DFT results

| Compound | Space group | Case | Theory | Remark | E_f [eV] |
|---|---|---|---|---|---|
| Al2Zn9Y3 | C2/m | neutral yttrium vacancy defect (17-fold site), 28-atom supercell, referenced to the pure elements | GGA-PBEsol | - | 3.47 |
| CuMg7O8 | P4/mmm | neutral magnesium vacancy defect (site 1 of 4), 32-atom supercell, referenced to the pure elements | LAK | doubtful: it includes the strain energy of another functional's geometry | 5.73 |
| Zn4Cd2S5Se | Cm | neutral selenium-on-sulfur antisite (site 4 of 5), 36-atom supercell, referenced to the pure elements | DFT-LDA | doubtful: it includes the strain energy of another functional's geometry | 0.25 |
| SnGe2SiO8 | P2/m | neutral silicon vacancy defect, 48-atom supercell, referenced to the pure elements | r²SCAN | - | 14.42 |